Computed values

[GGA-PBEsol] CuSnSbSe₃ (#11): lattice parameter a = 8.245 Å, b = 3.992 Å, length of lattice vector c = 8.829 Å, mass density = 6.290 g cm⁻³, mean nearest-neighbour distance = 2.665 Å, conventional unit cell angle β = 100.7 deg
[r²SCAN] Ga₃As₂Sb (#146): lattice parameter a = 7.107 Å, length of lattice vector c = 20.33 Å
[HSE] InGa5Al2P8 (Pm), neutral H interstitial, 32-atom cell: calculated largest energy gap near the Fermi level = 1.592 eV, calculated occupied-unoccupied gap = 0.000 eV
[r2SCAN0] MgV2P2O10 (C2/m), neutral P interstitial, 30-atom cell (remark: doubtful): calculated largest energy gap near the Fermi level = 1.845 eV
[r²SCAN] ScPt₂Ag intermetallic (#139), neutral silver-on-platinum antisite (AgPt), 32-atom host supercell: D(E) averaged from about 0.4 eV below to about 0.4 eV above EF = 0.323 states/eV per atom
[HSE] ordered Ti₄Al₀.₅Ga₂.₅ (#12): formation energy = -0.46 eV atom⁻¹
[HSE] Pb₃CdS₄ (lead cadmium sulfide) (#44), silver-on-lead substitution (AgPb) (5-fold site), 1 of 9 replaced (remark: doubtful: the run may have ended in a false, metastable or unconverged electronic or spin state): calculated largest energy gap near the Fermi level = 1.250 eV
[HSE12s] Fe2Pd6Ag, (001) film, about 8 Å thick (on the ordered crystal's own axes), with Ni for the outermost Fe: net magnetization = 0.46 μB/atom